First-principles data

At the r2SCAN+rVV10 level, orthorhombic inverse perovskite Sr$_{3}$SiO shows a net magnetic moment μ of 0.0 μB per atom. According to r2SCAN+rVV10, InTe2Se in P21/m has a net magnetic moment μ of 0.0 μB per atom. At the r2SCAN+rVV10 level, Rb4HgSe3 in Cc shows a net magnetic moment μ of 0.0 μB per atom. At the GGA-PBEsol level, defect pyrochlore W$_{2}$CsO$_{6}$ shows a net magnetic moment μ of 0.1 μB per atom. According to r2SCAN+rVV10, BiHg$_{8}$ in C2/m has a net magnetic moment μ of 0.0 μB per atom. According to r²SCAN, GaCoFe in P-3m1 has a net magnetic moment μ of 1.3 μB per atom. At the r2SCAN+rVV10 level, AlHg$_{2}$CuS$_{4}$ in I-4 shows a net magnetic moment μ of 0.0 μB per atom. According to r2SCAN+rVV10, Mn$_{7}$GeN$_{2}$ in Fm-3m has a net magnetic moment μ of 0.3 μB per atom. According to r²SCAN, CoZrSiH in P4/nmm has a net magnetic moment μ of 0.0 μB per atom. At the r2SCAN+U level, Ir$_{8}$Ni$_{7}$YLa$_{16}$O$_{48}$ in P-1 (remark: the magnetic order is undecided) shows a net magnetic moment μ of 0.0 μB per atom. At the r²SCAN level, TiW7 in Im-3m shows a net magnetic moment μ of 0.0 μB per atom. At the r²SCAN level, CoAl4 in Imma shows a net magnetic moment μ of 0.0 μB per atom. According to r²SCAN, NaAgGa2O4 in I-4 has a net magnetic moment μ of 0.0 μB per atom. At the r2SCAN+rVV10 level, Hf$_{3}$N in R-3c shows a net magnetic moment μ of 0.0 μB per atom. At the HSE level, Ag3NSeO3 in R3c shows a net magnetic moment μ of 0.0 μB per atom.